Calculated properties

At the HSE level, NiPtBi3 in P21/m shows a near-Fermi-level density of states (DOS, window half-width ≈ 0.2 eV) of 0.419 states/eV per atom. According to GGA-PBEsol, Mo2TaBC in #26 has a calculated band gap E_g of 0.00 eV. According to r2SCAN+D3(BJ), C4H16Cl6N2Pt in Immm (-2.4% uniaxial strain along [100]) (remark: doubtful) has a harmonic mean of the directional hole effective masses of 4.832 m0. According to HSE, HgPb2O2Cl2 in #12 (-1.2% biaxial strain parallel to (010)) has a calculated minimum vertical band gap of 3.190 eV and a median optical transition energy E_med of 7.409 eV. According to r²SCAN, Rh2CrZr in #47 has a total magnetic moment per atom of 0.00 μ_B/atom. At the HSE06+BSE level, BaSiAs2O8 in #12 shows an E_b^exc of the direct-exciton ground state of 1.117 eV, an optical gap (lowest bright exciton) of 4.743 eV and a n_BSE(589 nm) of 1.786. According to SevenNet-0+D3(BJ) (machine-learned potential), Zn5Cd3S6Te2 in #156 has a bulk modulus K of 62 GPa. According to r²SCAN, YSbCu2Te4 in #10 has a ρ of 6.147 g/cm^3, a mean nearest-neighbour (NN) spacing of 2.720 angstrom, a unit cell dimension a of 7.042 angstrom, a b lattice parameter of 4.368 angstrom, a cell parameter along the c axis of 7.469 angstrom and a β (conventional cell) of 94.22 degrees. According to GGA-PBEsol, WSc3N4 in #13 has an E_f of -1.72 eV/atom. At the r²SCAN level, Hf3Pb2SrO9 in #65 shows a m_e* of 0.57 m0. At the r²SCAN level, YMgAl4 in F-43m shows a mean atomic volume of 19.4 Å3/atom. At the r²SCAN level, ZrYBa2O6 in #12 shows a mean atomic volume of 15.9 Å3/atom. According to r²SCAN, Ga3BP4 in #121 (pressurized to 3 GPa) has a m_e* of 0.32 m0. According to TASK, ZnPb3SeTe3 in #156 has a harmonic mean of the directional hole effective masses of 0.580 m0 and a median optical transition energy E_med of 4.868 eV. According to PET-OMAD-S (machine-learned potential), TeSe3O in P1 (+3% uniaxial strain along [010]) has an energy relative to the unstrained structure of 1.606 meV per atom and a stress along the uniaxial loading direction (positive for tension) of 0.698 GPa. At the r²SCAN level, Cu2CdSiS4 in Aem2 shows an E_f of -0.52 eV/atom.